First-principles data

Q: What does PBEsol give for the neutral Cu vacancy (V_Cu) (next to 3 Al and 9 Cu) in Ag2 Al2 Cu3 (R3m) (28-atom supercell, referenced to the pure elements)?
A: The energy of formation is 1.14 eV.

Q: What does MACE-MPA-0 (machine-learned potential) give for a neutral As vacancy (site 4 of 7) in In3Ga3AlAs7 (P1) (28-atom cell, from the pure elements)?
A: The energy of formation is 2.36 eV.

Task: estimate the PBEsol result for the neutral Pt vacancy (V_Pt) in Al2 Ca1 Pt1 Zn1 (I4mm) (25-atom supercell, referenced to the pure elements).
Answer: energy of formation 2.72 eV

Q: What does HSE06 give for the neutral Ag vacancy (V_Ag) (5-fold site) in Ag3 Al4 In1 La2 (P-4m2) (30-atom supercell, referenced to the pure elements) (remark: doubtful: it includes the strain energy of another functional's geometry)?
A: The energy of formation is 0.71 eV.